formula & space group & case & functional & change in total cell magnetization due to one vacancy [μB] \\
\hline
MgMo3Se4 & P-1 & neutral Se vacancy & r2SCAN meta-GGA & 0.00 \\
K2CuVSe4 & Fddd & neutral missing copper atom (Va_Cu) & r2SCAN meta-GGA & 0.00 \\
2H-WSe2 & - & neutral missing tungsten atom (v_W) & r²SCAN+rVV10 & 0.00 \\
Mn3VS4 & R-3m & neutral missing vanadium atom (Va_V) & r²SCAN+rVV10 & 2.97 \\
RaBi2Te4 & Pnma & neutral missing radium atom (v_Ra) & r²SCAN+rVV10 & 0.00 \\
CoV3N4 & P63/mmc & neutral missing nitrogen atom (Va_N) & r2SCAN meta-GGA & 0.49 \\
Na2MnPt3 & R-3m & neutral missing manganese atom (v_Mn) & r2SCAN meta-GGA & 4.56 \\
Hg4Ti6Ta4O25 & P2 & neutral O vacancy & r²SCAN+U & 0.00 \\
Ba2PbSi2O6(SO4) & Pnma & neutral missing oxygen atom (v_O) & r2SCAN meta-GGA & 0.00 \\
V3(PO4)2 & P21/c & neutral V vacancy & r²SCAN+U & 1 \\
CaVO2 & R-3m & neutral missing vanadium atom (Va_V) & r²SCAN+U & 1 \\
AlV2O2(BO3) & Pbam & neutral V vacancy & r²SCAN+U & 1 \\